Within r2SCAN meta-GGA, a (02-21) slab of MgHfO₃ (magnesium hafnate) in R3c is found to have a surface energy of 2.0 J/m².

a ZnIn₂SnP₄(1 0 2) slab in I-42m was studied in r2SCAN+rVV10, where its surface energy equals 0.9 J/m².

an olivine-type Mg₂GeS₄(1 0 0) slab was studied in r2SCAN+rVV10, where its surface energy equals 0.6 J/m².

Within r2SCAN meta-GGA, the (110) surface of A15 Mo3Ge in Pm-3n is found to have a surface energy of 2.5 J/m².